{"compound": "pristine Al(111)", "system": "surface Al atom (bonded to 7 Al, and to Cl and Ta of the adsorbate; 0.3 Å above the adsorbate-free surface's top heavy atom) beside intact adsorbed TaCl5, surface coverage 0.91 nm⁻²", "method": "r2SCAN+rVV10", "shortest Al–Al bond length [Å]": 2.79, "length of the longest aluminum–aluminum bond [Å]": 3.01, "Al–Cl bond length to the adsorbate [Å]": 2.33, "Al–Ta bond length to the adsorbate [Å]": 3.10}